Formula & Case & Functional & Remark & Result \\
\hline
α-cristobalite SiO$_{2}$(101) with a surface F concentration of 4.9 × 10¹⁴ atoms/cm² & etch step (*O)3SiF + H2O(g) → (*O)2SiF(OH) + *OH (H2O breaking the Si-O back bond), periodic slab with a lateral area of 1.63 nm² & HSE06-D3(BJ)//r²SCAN+rVV10 with a CCSD(T) cluster correction & r2SCAN+rVV10 missed its lab check on barriers & activation barrier (from the adsorbed state) 1.47 eV; transition-state energy (relative to the separated reactants) 1.21 eV; reverse barrier 0.74 eV; overall barrier (largest rise from any state to a later one) 1.47 eV \\
Si(100)-(2×1):H with one H per dimer atom & reaction TiI4 → TiI3* + I* (opening one of the surface's Si-Si bonds), lateral cell area: 1.18 nm² & optB88-vdW//r²SCAN+rVV10 & r2SCAN+rVV10 missed its lab check on barriers & activation barrier (from the adsorbed state) 1.43 eV; transition-state energy (relative to the separated reactants) 0.81 eV \\
clean Si(001)-2×1, strained by +1.5% in its plane & reaction Ge (adatom) + Si (top layer) → Ge (top layer) + Si (adatom) (an adatom's exchange into the top layer), 2.44 nm² cell & HSE06-D3(BJ)//r²SCAN+rVV10 & not checked against measurements; a bare dimer is flat rather than buckled in some state; a spin crossing wasn't calculated; its electronic state is in doubt; on this stretched face a flat dimer may be lower & activation barrier (from an intermediate) 1.42 eV; reverse barrier 1.06 eV; overall barrier (largest rise from any state to a later one) 1.42 eV \\
β-Si3N4(0001) with 6.0 F and 6.0 NH per nm² & ligand transfer F* + Si(CH3)4 → CH3* + SiF(CH3)3, which hands CH3 to a top Si atom (originally bonded to 3 N and 1 F), 1.50 nm² cell & RPBE//r²SCAN+rVV10 & r2SCAN+rVV10 missed its lab check on barriers; a lower path may exist & activation barrier (from the adsorbed state) 3.91 eV; transition-state energy (relative to the separated reactants) 4.18 eV; reverse barrier (from the adsorbed products) 3.74 eV; overall barrier (largest rise from any state to a later one, desorption included) 4.18 eV \\